{"compound": "gaseous Co(tmeda)", "system": "name: (tetramethylethylenediamine)cobalt", "method": "ωB97M-V without VV10//ωB97X-D3(BJ)", "remark": "not checked against measurements; a ground state's spin is unsure", "α_iso (static, electronic) [Å³]": 24.9}